DFT results

1. Ca3Ag4In [P4/mmm]: r²SCAN interband part of Im ε(ω) at a photon energy of 3 eV 3.5, interband part of Im ε(ω) at a photon energy of 5 eV 3.8
2. C12H18Cl2N2PdS [P-1, #2]: r2SCAN+rVV10 principal component of the electric field gradient at the sulfur site -15.9 ×10²¹ V/m², asymmetry parameter η of the S EFG tensor 0.74, magnitude of the S quadrupole coupling constant 26.7 MHz, S NQR frequency ν_NQR (highest line) 14.5 MHz
3. BaCa3Pt [I4mm, #107]: r2SCAN+rVV10 mean net atomic charge of Ba from Bader analysis 0.80 e, mean net atomic charge of Ca from Bader analysis 0.77 e, mean net atomic charge of Pt from Bader analysis -3.11 e
4. Zn2NiSbO6 [P21/m, #11]: r2SCAN+U nearest-neighbour Ni–O distance 1.89 angstrom, nearest-neighbour Sb–O distance 1.94 angstrom, nearest-neighbour Zn–O distance 1.97 angstrom
5. NaAg2UCl8 [P-1, #2]: r2SCAN+U E_f -1.45 eV per atom
6. FrYTe4 [P4/nbm, #125]: r2SCAN+rVV10 theoretical VBM–CBM gap 0.36 eV
7. Zn2MnBr6 [Ibam, #72]: r2SCAN+U+rVV10 avg. spin mag. moment per Mn (own + induced) 5 μB
8. C10H17Br2N3 [P21, #4]: r2SCAN+rVV10 VB1–VB2 splitting 0.03 eV